Computed values

formula; space group; case; theory; remark; result
quartz (silica); P3_221, #154; N_O–P_Si pair, charge 0, C1 symmetry, atom: the defect's N, with 1 P and 1 Si as neighbours; r²SCAN; -; bond angle P-N-Si 141 degrees
rhombohedral ZnInGaO4 (indium gallium zinc oxide); R3m, #160; substitutional vanadium on the In site, ordered structure, charge state +2, phonon-carrier scattering neglected, defect concentration 1×10²⁰ cm⁻³, directionally averaged; r2SCAN + T-matrix and Boltzmann transport; "this method missed its lab check on dopants that give free carriers; the change in the bonds probably reaches beyond the atoms calculated; the real, disordered material conducts heat much less well"; lattice thermal conductivity at 300 K (with only the defect's mass change) 23.6 W/(m K)